Simulation summary

Formula & Case & Functional & Remark & Result \\
\hline
Si(100)-2×1 with the dangling bond of every dimer atom saturated by one H & etch step (*Si)2(*SiH)SnH + HCl(g) → (*Si)2SnHCl + *SiH2 (HCl breaking the Sn-Si dimer bond; Sn in place of the reacting Si atom), 1.18 nm² cell & HSE06-D3(BJ)//r2SCAN+rVV10 & its k-points omit Γ, so the gap may be too wide & calculated thin-slab energy gap before the reaction step, taking surface states into account 2.08 eV; highest occupied level of the slab relative to the vacuum level before reaction -5.39 eV; slab LUMO energy vs. vacuum before the reaction step -3.31 eV; calculated band gap of the thin slab at the transition state, including surface states 2.08 eV; calculated electronic band gap of the product-adsorbed thin slab, with surface states included 2.12 eV \\
OH-functionalized amorphous SiO$_2$ at 4.1 OH/nm² & etch step (*O)3SiF + H2O(g) + H2O(g) → (*O)2SiF(OH) + *OH + H2O(g) (H2O breaking the Si-O back bond, with a second H2O as the proton's relay), at the Si that starts bonded to F at 1.58, O at 1.60, O at 1.61 and O at 1.63 Å, whose 1.61 Å bond breaks, 1.45 nm² cell & HSE06-D3(BJ)//r2SCAN+rVV10 & one patch of a glass that a learned potential made; one site of one small amorphous model; the reference surface relaxed to a lower form; the surface is metastable, as it has a lower form & calculated thin-slab energy gap before the reaction step, taking surface states into account 7.32 eV; highest occupied level of the slab relative to the vacuum level before reaction -9.17 eV; slab LUMO energy vs. vacuum before the reaction step -1.84 eV \\